Within transition-state theory on RPBE, a single Ta adatom at a B step (with a triangular microfacet) of Zn(0001) (remark: the same calculation in r2SCAN+rVV10 missed its lab check on barriers; the prefactor is assumed, and may be tenfold off) is found to have a k<sub>terrace</sub> per path for hopping (T = 25 °C) of 2.6e-08 s⁻¹, a k<sub>terrace</sub> per path for hopping (T = 100 °C) of 0.00040 s⁻¹, a k<sub>terrace</sub> per path for hopping (T = 250 °C) of 26 s⁻¹ and a k<sub>terrace</sub> per path for hopping (T = 400 °C) of 13000 s⁻¹.
a single Zn adatom at a close-packed step of Ta(110) was studied in transition-state theory on PBEsol (remark: the same calculation in r2SCAN+rVV10 missed its lab check on barriers), where its k<sub>terrace</sub> per path for hopping (T = 25 °C) equals 5.5e+08 s⁻¹, its k<sub>terrace</sub> per path for hopping (T = 100 °C) equals 2.6e+09 s⁻¹, its k<sub>terrace</sub> per path for hopping (T = 250 °C) equals 1.6e+10 s⁻¹ and its k<sub>terrace</sub> per path for hopping (T = 400 °C) equals 4.2e+10 s⁻¹.
a single Ti atom adsorbed at an A-type, square-microfaceted step of Ag(111) was studied in transition-state theory on RPBE with r2SCAN+rVV10's prefactor (remark: the same calculation in r2SCAN+rVV10 missed its lab check on barriers; the adatom is metastable, as it's lower once it enters or rearranges the surface; only a scale, as the barrier is under 3 kT), where its k<sub>terrace</sub> per path for hopping (T = 25 °C) equals 4.5e+11 s⁻¹, its k<sub>terrace</sub> per path for hopping (T = 100 °C) equals 6e+11 s⁻¹, its k<sub>terrace</sub> per path for hopping (T = 250 °C) equals 8.2e+11 s⁻¹ and its k<sub>terrace</sub> per path for hopping (T = 400 °C) equals 9.7e+11 s⁻¹.
a single Hf atom adsorbed at an A-type, square-microfaceted step of Rh(111) was studied in transition-state theory on RPBE with PBEsol's prefactor (remark: the same calculation in r2SCAN+rVV10 missed its lab check on barriers), where its k<sub>terrace</sub> per path for hopping (T = 25 °C) equals 2e+07 s⁻¹, its k<sub>terrace</sub> per path for hopping (T = 100 °C) equals 2e+08 s⁻¹, its k<sub>terrace</sub> per path for hopping (T = 250 °C) equals 2.8e+09 s⁻¹ and its k<sub>terrace</sub> per path for hopping (T = 400 °C) equals 1.2e+10 s⁻¹.
a single Ag adatom at a close-packed step of Pt(100) was studied in transition-state theory on PBEsol with r2SCAN+rVV10's prefactor (remark: the same calculation in r2SCAN+rVV10 missed its lab check on barriers), where its k<sub>terrace</sub> per path for hopping (T = 25 °C) equals 330 s⁻¹, its k<sub>terrace</sub> per path for hopping (T = 100 °C) equals 31000 s⁻¹, its k<sub>terrace</sub> per path for hopping (T = 250 °C) equals 5.7e+06 s⁻¹ and its k<sub>terrace</sub> per path for hopping (T = 400 °C) equals 1e+08 s⁻¹.
Within transition-state theory on r2SCAN+rVV10 with PBEsol's prefactor, an isolated Ni adatom at the B-type step (triangular microfacet) on Hf(0001) (remark: this method missed its lab check on barriers; the program warned about an electronic state; the slab's magnetism may be an artefact; only a scale, as the barrier is under 3 kT) is found to have a k<sub>terrace</sub> per path for hopping (T = 400 °C) of 1.4e+11 s⁻¹.
a single W adatom at a close-packed step of V(110) was studied in transition-state theory on RPBE with PBEsol's prefactor (remark: the same calculation in r2SCAN+rVV10 missed its lab check on barriers; the adatom is metastable, as it's lower once it enters or rearranges the surface), where its k<sub>terrace</sub> per path for hopping (T = 25 °C) equals 6.6e+06 s⁻¹, its k<sub>terrace</sub> per path for hopping (T = 100 °C) equals 8e+07 s⁻¹, its k<sub>terrace</sub> per path for hopping (T = 250 °C) equals 1.4e+09 s⁻¹ and its k<sub>terrace</sub> per path for hopping (T = 400 °C) equals 6.7e+09 s⁻¹.
Within transition-state theory on PBEsol with r2SCAN+rVV10's prefactor, a single In adatom at a close-packed step of Au(100) (remark: the same calculation in r2SCAN+rVV10 missed its lab check on barriers) is found to have a k<sub>terrace</sub> per path for hopping (T = 25 °C) of 33000 s⁻¹, a k<sub>terrace</sub> per path for hopping (T = 100 °C) of 1.3e+06 s⁻¹, a k<sub>terrace</sub> per path for hopping (T = 250 °C) of 8.6e+07 s⁻¹ and a k<sub>terrace</sub> per path for hopping (T = 400 °C) of 8.8e+08 s⁻¹.
Within transition-state theory on RPBE with r2SCAN+rVV10's prefactor, a single W adatom at an A step (with a square microfacet) of Cu(111) (remark: the same calculation in r2SCAN+rVV10 missed its lab check on barriers; the adatom is metastable, as it's lower once it enters or rearranges the surface; only a scale, as the barrier is under 3 kT) is found to have a k<sub>terrace</sub> per path for hopping (T = 25 °C) of 6.8e+10 s⁻¹, a k<sub>terrace</sub> per path for hopping (T = 100 °C) of 1.2e+11 s⁻¹, a k<sub>terrace</sub> per path for hopping (T = 250 °C) of 2.3e+11 s⁻¹ and a k<sub>terrace</sub> per path for hopping (T = 400 °C) of 3.3e+11 s⁻¹.